{"compound": "pyrite-type CdSe2", "space_group": "Pa-3", "system": "gap: HSE06, wavelength: 589, thickness: 500", "method": "r²SCAN+rVV10", "calculated Kane energy of the transition across the least direct gap [eV]": 0.02}
{"compound": "BaZn2P2", "space_group": "Pnma", "system": "gap: HSE06, wavelength: 589, thickness: 500", "method": "r²SCAN", "calculated Kane energy of the transition across the least direct gap [eV]": 0.00}